Simulation summary

ZnCdGeSiAs4 (I-4) by HSE06 => mixing enthalpy with respect to I-42m Zn2GeSiAs4 and I-42m Cd2GeSiAs4 6.337 meV atom⁻¹